bare Ru(0001), reaction Hf(NMe2)4 → C8H23HfN4* + H* (by C-H scission; Hf(NMe2)4 = tetrakis(dimethylamido)hafnium) at a full inhibitor layer of (dimethylamino)trimethylsilane (bound by SiMe3(NMe2) → SiC5H14N* + ½ H2; 1.9 per nm²), 1.57 nm² cell, gas at 10 Pa by transition-state theory on rev-vdW-DF2//r2SCAN+rVV10 (remark: not checked against measurements; the inhibitors move aside, over an unknown barrier; with estimated vibrations) -> Arrhenius activation energy of the surface reaction starting from the adsorbed state at 250 °C 0.91 eV, common logarithm of the forward reaction rate coefficient (per second, from the adsorbed state) at 250 °C -0.2, decadic logarithm of the reverse reaction rate constant, k in s⁻¹, at 250 °C 7.3, log10 of the reactive sticking probability at 250 °C -14.8